{"compound": "CF5NS2", "space_group": "P-1", "system": "at 2 GPa", "method": "PBE0", "calculated min. direct gap [eV]": 5.197}